Computed values

We ran r2SCAN+rVV10 on a neutral tin-on-hafnium antisite (Sn_Hf) (site 3 of 3) in Hf3SnSSe7 in No. 156 (36-atom cell) and found that its calculated width of the largest electronic gap close to E_F is 0.338 eV and its calculated energy of the lowest unoccupied state relative to the highest occupied state is 0.338 eV.